At the r²SCAN level, NiNdSi₂ in Cmcm shows a mean atomic volume of 17 Å³ per atom.

According to r²SCAN, SrHfS2 in P63/mmc has a ρ of 6.59 g/cc, an E_hull (compound itself excluded from the hull) of 238 meV per atom and a cohesive energy of 5.36 eV atom⁻¹.

At the PBE level, W Σ5(210) with two C shows a γGB of -1.46 J/m², an embrittlement energy of -0.022 eV per solute and a grain boundary expansion of 0.543 Å.

At the HSE06 level, RaSeS in P-1 shows a theoretical smallest direct band-gap energy Eg,dir of 2.14 eV.

According to RPBE, a trinickel boride(101) slab in Pnma has a C adsorption energy (RPBE) of 2.20 eV, an O adsorption energy (RPBE) of -0.43 eV and a RPBE adsorption energy of C relative to that of O of 2.62 eV.

At the r2SCAN+rVV10 level, Rh₂LaBaSi₂ in P4mm shows an E_form of -0.9 eV atom⁻¹.

According to HSE06, CdGa2HfN4 in P3m1 has a theoretical smallest direct band-gap energy Eg,dir of 2.24 eV, a ρ of 8.08 g/cc and an E_hull (compound itself excluded from the hull) of 118 meV per atom.

According to r²SCAN, IrDyGe₂ in Immm (remark: 4f moments left out) has a total magnetic moment per atom of 0.0 μB per atom.